With DFT-PBEsol, we obtain for Ge substituting for As in rock-salt InAs in Fm-3m (1 in 16) a density of states within about 0.4 eV of the Fermi level of 0.537 states/eV per atom.
With DFT-r2SCAN, we obtain for In3Ni in P4_2/mnm, #136 (remark: doubtful: the average over energy may be far from the value at the Fermi level itself, and can even change the other way) a density of states within about 0.4 eV of the Fermi level of 0.458 states/eV per atom.